Relaxed structures from a DFT study of OH adsorbed on Pt(111), with a quarter layer of O in fcc hollows (2×2)

They can include metastable forms and reference structures, such as a clean host or a free molecule. Learned potentials proposed many of the starting structures, and made any amorphous part.

A slab (HO5Pt64), relaxed in r2SCAN+rVV10 with the first 32 atoms held:
70
Lattice="11.1024 0 0 -5.5512 9.615 0 0 0 25" pbc="T T F"
Pt 0 1.603 5
Pt 2.776 1.603 5
Pt 5.551 1.603 5
Pt 8.327 1.603 5
Pt -1.388 4.006 5
Pt 1.388 4.006 5
Pt 4.163 4.006 5
Pt 6.939 4.006 5
Pt -2.776 6.41 5
Pt 0 6.41 5
Pt 2.776 6.41 5
Pt 5.551 6.41 5
Pt -4.163 8.814 5
Pt -1.388 8.814 5
Pt 1.388 8.814 5
Pt 4.163 8.814 5
Pt 1.388 0.801 7.266
Pt 4.163 0.801 7.266
Pt 6.939 0.801 7.266
Pt 9.715 0.801 7.266
Pt 0 3.205 7.266
Pt 2.776 3.205 7.266
Pt 5.551 3.205 7.266
Pt 8.327 3.205 7.266
Pt -1.388 5.609 7.266
Pt 1.388 5.609 7.266
Pt 4.163 5.609 7.266
Pt 6.939 5.609 7.266
Pt -2.776 8.012 7.266
Pt 0 8.012 7.266
Pt 2.776 8.012 7.266
Pt 5.551 8.012 7.266
Pt -1.35 2.394 9.525
Pt 4.199 2.377 9.498
Pt -2.735 4.782 9.536
Pt 0.03 4.781 9.511
Pt 2.803 4.789 9.502
Pt 5.591 4.787 9.494
Pt -4.131 7.184 9.494
Pt 1.423 7.182 9.492
Pt -5.526 9.596 9.503
Pt -2.739 9.593 9.498
Pt 0.027 9.597 9.506
Pt 2.816 9.596 9.494
Pt 1.428 2.376 9.614
Pt 6.975 2.378 9.616
Pt -1.353 7.191 9.615
Pt 4.199 7.186 9.616
Pt 4.211 3.968 11.736
Pt -4.113 8.779 11.739
Pt 1.437 8.775 11.731
Pt 2.775 1.595 11.848
Pt 8.314 1.583 11.845
Pt 1.443 3.915 11.845
Pt -1.345 3.97 11.818
Pt 0 6.416 11.83
Pt 5.544 6.405 11.848
Pt 0.101 1.583 11.856
Pt 5.644 1.6 11.865
Pt 6.964 3.913 11.862
Pt -2.693 6.425 11.858
Pt 2.872 6.409 11.863
Pt -1.346 8.727 11.864
Pt 4.205 8.717 11.866
O 4.211 0.768 13.003
O 9.761 0.761 12.99
O 1.429 5.572 12.996
O 6.98 5.576 12.99
O -1.381 3.943 13.79
H -0.576 4.374 14.11

A slab (HO5Pt64), relaxed in r2SCAN+rVV10 with the first 32 atoms held:
70
Lattice="11.1024 0 0 -5.5512 9.615 0 0 0 25" pbc="T T F"
Pt 0 1.603 5
Pt 2.776 1.603 5
Pt 5.551 1.603 5
Pt 8.327 1.603 5
Pt -1.388 4.006 5
Pt 1.388 4.006 5
Pt 4.163 4.006 5
Pt 6.939 4.006 5
Pt -2.776 6.41 5
Pt 0 6.41 5
Pt 2.776 6.41 5
Pt 5.551 6.41 5
Pt -4.163 8.814 5
Pt -1.388 8.814 5
Pt 1.388 8.814 5
Pt 4.163 8.814 5
Pt 1.388 0.801 7.266
Pt 4.163 0.801 7.266
Pt 6.939 0.801 7.266
Pt 9.715 0.801 7.266
Pt 0 3.205 7.266
Pt 2.776 3.205 7.266
Pt 5.551 3.205 7.266
Pt 8.327 3.205 7.266
Pt -1.388 5.609 7.266
Pt 1.388 5.609 7.266
Pt 4.163 5.609 7.266
Pt 6.939 5.609 7.266
Pt -2.776 8.012 7.266
Pt 0 8.012 7.266
Pt 2.776 8.012 7.266
Pt 5.551 8.012 7.266
Pt -1.345 2.372 9.493
Pt 4.205 2.376 9.493
Pt -2.741 4.787 9.507
Pt 0.049 4.786 9.493
Pt 2.808 4.789 9.504
Pt 5.596 4.785 9.498
Pt -4.122 7.184 9.498
Pt 1.43 7.201 9.527
Pt -5.519 9.596 9.504
Pt -2.731 9.592 9.493
Pt 0.041 9.591 9.521
Pt 2.806 9.584 9.526
Pt 1.434 2.377 9.616
Pt 6.986 2.382 9.615
Pt -1.346 7.182 9.615
Pt 4.21 7.184 9.616
Pt -1.321 3.968 11.734
Pt 4.231 3.967 11.736
Pt -4.096 8.774 11.737
Pt 2.786 1.596 11.847
Pt 5.657 1.611 11.848
Pt 8.35 1.611 11.842
Pt 0.004 6.386 11.842
Pt 5.564 6.402 11.849
Pt -1.342 8.718 11.847
Pt 1.456 8.774 11.818
Pt 0.115 1.599 11.865
Pt 1.448 3.908 11.865
Pt 6.998 3.917 11.864
Pt -2.669 6.404 11.864
Pt 2.895 6.391 11.862
Pt 4.24 8.72 11.862
O 4.232 0.762 12.995
O 9.783 0.767 12.991
O 1.452 5.566 12.99
O 7.002 5.572 13.003
O 1.5 8.75 13.789
H 0.705 9.201 14.107

A slab (HO5Pt64), relaxed in rev-vdW-DF2 with the first 32 atoms held:
70
Lattice="11.1835 0 0 -5.5917 9.6852 0 0 0 25.1825" pbc="T T F"
Pt 0 1.615 5.036
Pt 2.796 1.615 5.036
Pt 5.591 1.615 5.036
Pt 8.388 1.615 5.036
Pt -1.398 4.035 5.036
Pt 1.398 4.035 5.036
Pt 4.193 4.035 5.036
Pt 6.99 4.035 5.036
Pt -2.796 6.457 5.036
Pt 0 6.457 5.036
Pt 2.796 6.457 5.036
Pt 5.592 6.457 5.036
Pt -4.193 8.878 5.036
Pt -1.398 8.878 5.036
Pt 1.398 8.878 5.036
Pt 4.193 8.878 5.036
Pt 1.398 0.807 7.319
Pt 4.193 0.807 7.319
Pt 6.99 0.807 7.319
Pt 9.786 0.807 7.319
Pt 0 3.228 7.319
Pt 2.796 3.228 7.319
Pt 5.592 3.228 7.319
Pt 8.388 3.228 7.319
Pt -1.398 5.65 7.319
Pt 1.398 5.65 7.319
Pt 4.193 5.65 7.319
Pt 6.99 5.65 7.319
Pt -2.796 8.07 7.319
Pt 0 8.07 7.319
Pt 2.796 8.07 7.319
Pt 5.592 8.07 7.319
Pt -1.367 2.417 9.595
Pt 4.223 2.398 9.565
Pt -2.761 4.82 9.603
Pt 0.023 4.821 9.578
Pt 2.817 4.828 9.569
Pt 5.625 4.825 9.561
Pt -4.168 7.239 9.561
Pt 1.427 7.238 9.558
Pt -5.574 9.67 9.57
Pt -2.766 9.667 9.565
Pt 0.02 9.67 9.573
Pt 2.83 9.67 9.561
Pt 1.431 2.397 9.682
Pt 7.018 2.398 9.684
Pt -1.37 7.248 9.682
Pt 4.222 7.243 9.685
Pt 4.231 4.002 11.815
Pt -4.153 8.847 11.818
Pt 1.437 8.843 11.811
Pt 0.092 1.595 11.935
Pt 2.787 1.61 11.93
Pt 5.674 1.614 11.945
Pt 8.364 1.594 11.926
Pt 1.445 3.949 11.923
Pt 7.004 3.947 11.94
Pt -1.363 3.998 11.901
Pt -2.723 6.474 11.935
Pt -0.007 6.467 11.909
Pt 2.882 6.458 11.944
Pt 5.576 6.455 11.93
Pt -1.366 8.797 11.943
Pt 4.227 8.786 11.946
O 4.233 0.776 13.1
O 9.823 0.768 13.087
O 1.43 5.615 13.091
O 7.024 5.619 13.085
O -1.402 3.99 13.887
H -0.565 4.379 14.212

A slab (HO5Pt64), relaxed in vdW-DF2 with the first 32 atoms held:
70
Lattice="11.6431 0 0 -5.8215 10.0832 0 0 0 26.2175" pbc="T T F"
Pt 0 1.681 5.243
Pt 2.911 1.681 5.243
Pt 5.821 1.681 5.243
Pt 8.732 1.681 5.243
Pt -1.456 4.201 5.243
Pt 1.456 4.201 5.243
Pt 4.366 4.201 5.243
Pt 7.277 4.201 5.243
Pt -2.911 6.722 5.243
Pt 0 6.722 5.243
Pt 2.911 6.722 5.243
Pt 5.821 6.722 5.243
Pt -4.366 9.243 5.243
Pt -1.456 9.243 5.243
Pt 1.456 9.243 5.243
Pt 4.366 9.243 5.243
Pt 1.456 0.84 7.62
Pt 4.366 0.84 7.62
Pt 7.277 0.84 7.62
Pt 10.188 0.84 7.62
Pt 0 3.361 7.62
Pt 2.911 3.361 7.62
Pt 5.821 3.361 7.62
Pt 8.732 3.361 7.62
Pt -1.456 5.882 7.62
Pt 1.456 5.882 7.62
Pt 4.366 5.882 7.62
Pt 7.277 5.882 7.62
Pt -2.911 8.402 7.62
Pt 0 8.402 7.62
Pt 2.911 8.402 7.62
Pt 5.821 8.402 7.62
Pt 5.875 5.018 9.949
Pt -4.321 7.526 9.95
Pt 1.498 7.52 9.948
Pt 2.968 10.066 9.948
Pt -1.407 2.519 10.001
Pt 4.411 2.488 9.955
Pt -2.864 5.014 9.991
Pt 0.026 5.001 9.998
Pt 2.939 5.021 9.963
Pt -5.792 10.067 9.963
Pt -2.862 10.058 9.955
Pt 0.036 10.061 9.968
Pt 1.512 2.486 10.077
Pt 7.324 2.486 10.069
Pt -1.404 7.538 10.069
Pt 4.414 7.533 10.071
Pt 4.449 4.152 12.293
Pt -4.286 9.19 12.294
Pt 1.537 9.191 12.288
Pt 8.712 1.658 12.439
Pt -1.328 4.122 12.406
Pt 7.337 4.058 12.443
Pt -2.76 6.738 12.443
Pt 0.005 6.744 12.436
Pt 0.182 1.648 12.473
Pt 2.916 1.674 12.453
Pt 5.976 1.682 12.468
Pt 1.569 4.054 12.472
Pt 3.073 6.728 12.466
Pt 5.81 6.724 12.45
Pt -1.383 9.105 12.468
Pt 4.438 9.093 12.466
O 4.451 0.789 13.538
O 10.264 0.781 13.518
O 1.539 5.84 13.518
O 7.358 5.831 13.5
O -1.493 4.216 14.432
H -0.689 3.835 14.831

A slab (HO5Pt64), relaxed in RPBE with the first 32 atoms held:
70
Lattice="11.2922 0 0 -5.6461 9.7794 0 0 0 25.4275" pbc="T T F"
Pt 0 1.63 5.085
Pt 2.824 1.63 5.085
Pt 5.646 1.63 5.085
Pt 8.469 1.63 5.085
Pt -1.412 4.074 5.085
Pt 1.412 4.074 5.085
Pt 4.234 4.074 5.085
Pt 7.058 4.074 5.085
Pt -2.824 6.52 5.085
Pt 0 6.52 5.085
Pt 2.823 6.52 5.085
Pt 5.646 6.52 5.085
Pt -4.234 8.965 5.085
Pt -1.412 8.965 5.085
Pt 1.412 8.965 5.085
Pt 4.234 8.965 5.085
Pt 1.412 0.815 7.39
Pt 4.234 0.815 7.39
Pt 7.058 0.815 7.39
Pt 9.881 0.815 7.39
Pt 0 3.26 7.39
Pt 2.823 3.26 7.39
Pt 5.646 3.26 7.39
Pt 8.469 3.26 7.39
Pt -1.412 5.705 7.39
Pt 1.412 5.705 7.39
Pt 4.234 5.705 7.39
Pt 7.058 5.705 7.39
Pt -2.824 8.149 7.39
Pt 0 8.149 7.39
Pt 2.823 8.149 7.39
Pt 5.646 8.149 7.39
Pt 5.68 4.873 9.649
Pt -4.209 7.309 9.649
Pt 1.438 7.308 9.646
Pt 2.856 9.766 9.649
Pt -1.382 2.446 9.692
Pt 4.262 2.421 9.654
Pt -2.785 4.866 9.7
Pt 0.018 4.866 9.674
Pt 2.841 4.875 9.657
Pt -5.631 9.766 9.658
Pt -2.795 9.761 9.654
Pt 0.018 9.765 9.662
Pt 1.443 2.421 9.783
Pt 7.085 2.422 9.784
Pt -1.385 7.318 9.783
Pt 4.262 7.314 9.781
Pt 4.27 4.04 11.921
Pt -4.194 8.934 11.925
Pt 1.448 8.929 11.916
Pt 8.442 1.607 12.045
Pt -1.377 4.035 12.045
Pt 1.46 3.989 12.043
Pt -0.008 6.531 12.03
Pt 5.626 6.52 12.046
Pt 0.091 1.608 12.054
Pt 2.812 1.626 12.05
Pt 5.727 1.63 12.064
Pt 7.068 3.986 12.057
Pt -2.753 6.538 12.054
Pt 2.911 6.523 12.059
Pt -1.381 8.882 12.064
Pt 4.266 8.869 12.062
O 4.273 0.783 13.224
O 9.917 0.769 13.208
O 1.451 5.675 13.212
O 7.084 5.677 13.204
O -1.426 4.023 14.049
H -0.586 4.4 14.366
